N2S3O2 [C2/c] by rev-vdW-DF2 -> cell volume per atom 16.8 Å3/atom
Pd4CdO8 [R-3m, #166] by SevenNet-l3i5 (machine-learned potential) -> second-order elastic constant C11 185.0 GPa, second-order elastic constant C12 98.12 GPa, second-order elastic constant C13 39.40 GPa, second-order elastic constant C33 69.79 GPa, second-order elastic constant C44 -35.93 GPa
MnFe8Co2Ni [Pmm2], on the lattice of MnFe8Pt2Ni by DFT (r2SCAN) -> calculated bandgap energy 0.00 eV
Cd2AuZn3 [R-3m, #166], +2% biaxial strain parallel to (0001) by DFT (r2SCAN) -> strain component in the direction normal to (0001) -1.397 %